Calculated properties

HSE06 run on HoAsO4 (I41/amd, #141), As self-interstitial (remark: 4f levels left out) finished: transition level above valence band (+5/+3) = 1.05 eV, transition level below conduction band (+5/+3) = 5.02 eV, transition level above valence band (+3/+1) = 2.34 eV, transition level below conduction band (+3/+1) = 3.73 eV, transition level above valence band (+1/0) = 4.26 eV, transition level below conduction band (+1/0) = 1.82 eV